First-principles data

## amorphous In37Sn29Mg18Ga16 oxide
r2SCAN results
remark: a learned potential made the glass
static dielectric constant: 14.6